DFT results

monoclinic Hg1 Se2 Te1 Zn2 (Cm), on the lattice of Cd2HgSe2Te
functional: HSE06 hybrid DFT
mean distance to the closest neighbouring atom: 2.654 Å
mean bond length between the Zn site and its 4 nearest neighbours: 2.675 Å

tetragonal Ba1 P2 Ti1 (P4/nmm)
functional: HSE06 hybrid DFT
remark: doubtful: it includes the strain energy of another functional's geometry
ΔH$_{f}$: -1.18 eV per atom